First-principles data

Task: estimate the DFT (r2SCAN) result for the (010) facet of BaNiGa2 (Cmcm, No. 63) (without spin polarization).
Answer: γ_surf 0.68 J m-2

Q: What does DFT-PBE give for the (111) surface of C15 NaPt2 (Fd-3m)?
A: The γ_surf is 1.10 J m-2.

Task: estimate the DFT-PBE result for the (010) facet of Pt3In8 (Cmmm, No. 65).
Answer: γ_surf 0.40 J m-2

Task: estimate the DFT (r2SCAN) result for the (11-20) facet of RaAl2Ge2 (P-3m1, No. 164).
Answer: γ_surf 0.56 J m-2

Task: estimate the DFT-PBE result for the (100) facet of CaLu3O2N2 (P4/mmm, No. 123).
Answer: γ_surf 0.95 J m-2

Task: estimate the r2SCAN+rVV10 result for the (010) facet of Rb2PdTe2 (Immm, No. 71).
Answer: γ_surf 0.47 J m-2

Q: What does DFT (r2SCAN) give for the (11-21) facet of Mg3Au (P6_3/mmc, No. 194)?
A: The γ_surf is 1.03 J m-2.

Task: estimate the r2SCAN+rVV10 result for the (001) facet of GeRuSe (Pbca, No. 61).
Answer: γ_surf 0.99 J m-2

Task: estimate the DFT (r2SCAN) result for the (01-12) surface of Rh2O3 (R-3c).
Answer: γ_surf 1.59 J m-2

Q: What does r2SCAN+rVV10 give for the (110) facet of TlPb2Cl2F5 (C2/m, No. 12)?
A: The γ_surf is 0.06 J m-2.

Q: What does DFT-PBE give for the (001) facet of CsY2Pb2 (I4/mmm, No. 139) (another termination)?
A: The γ_surf is 0.23 J m-2.

Task: estimate the r2SCAN+rVV10 result for the (110) facet of CaPdH2 (P4/mmm, No. 123).
Answer: γ_surf 0.93 J m-2

Task: estimate the DFT (r2SCAN) result for the (101) facet of Ca2Pd2Cd (Immm, No. 71).
Answer: γ_surf 0.94 J m-2

Q: What does r2SCAN+rVV10 give for the (001) facet of Na2Si4O9 (C2, No. 5)?
A: The γ_surf is 0.48 J m-2.

Q: What does r2SCAN+rVV10 give for the (21-30) facet of BiCuSe2 (P6_3mc, No. 186)?
A: The γ_surf is 0.47 J m-2.

Q: What does r2SCAN+rVV10 give for the (110) facet of B2 YbRh?
A: The γ_surf is 1.65 J m-2.